## gaseous PtO3⁺, doublet, cation of: platinum trioxide
ωB97X-D3(BJ) results
min. Pt-O distance (centre to ligand): 1.711 Å
max. central atom-ligand distance d(Pt-O): 1.735 Å
O-Pt-O bond angle (min.): 113 degrees
∠(O–Pt–O)_max: 124 degrees